First-principles data

Cd3ZnSe4 in R3m, no. 160, cell parameters taken from Cd3ZnS4 / PBE0+SOC / calculated minimum direct band gap 2.369 eV
VNi3Se4 in P-43m, no. 215 / DFT-HSE06 / formation energy -0.46 eV per atom
InAlTe3 in P21/m, on the lattice of BiAlTe3 / DFT-HSE06 / calculated minimum direct band gap 1.323 eV
WMoRh6 in P-6m2, no. 187 / r²SCAN+SOC / near-Fermi-level density of states (DOS, window half-width ≈ 0.2 eV) 0.772 states/eV per atom
SrZrO3 in R3c, no. 161 / MS-B86bl / calculated minimum direct band gap 4.088 eV
Sn3SSe2 in C2/c, no. 15, cell parameters taken from Pb3SSe2 / DFT-PBEsol (remark: without LO-TO splitting) / top zone-centre optical mode 156 1/cm
Zr3PdAu5Al3 in Imm2, no. 44 / DFT-PBEsol / cell volume per atom 17.5 Å³ per atom
La2Ag2O5 in C2/m, no. 12 / DFT-r2SCAN / cell volume per atom 15.2 Å³ per atom